First-principles data

| Formula | Space group | Case | Functional | Remark | Result |
|---|---|---|---|---|---|
| monoclinic Hf₄ZrO₁₀ | C2/m, #12 | - | DFT (PBEsol) | doubtful | directional harmonic mean hole mass ⟨1/m_h*⟩⁻¹ 0.707 m_0 |
| rhombohedral InGaAl₃N₅ | R3m, #160 | biaxially strained by -1% in the (0001) plane | DFT (PBE) | - | directional harmonic mean hole mass ⟨1/m_h*⟩⁻¹ 0.679 m_0; energy relative to the unstrained structure 3.071 meV atom⁻¹; mean in-plane normal stress in the tension-positive convention -4.055 GPa |
| orthorhombic SnSrTi₂O₆ | Amm2, #38 | - | r2SCAN meta-GGA | doubtful | directional harmonic mean hole mass ⟨1/m_h*⟩⁻¹ 1.573 m_0 |
| demicheleite-(Br) (BiSBr) | Pnma | +1.2% uniaxial strain along [010] | r2SCAN+D3(BJ) | - | directional harmonic mean hole mass ⟨1/m_h*⟩⁻¹ 1.115 m_0; energy relative to the unstrained structure 0.602 meV atom⁻¹; longitudinal stress in uniaxial tension (+) or compression (−) 0.604 GPa |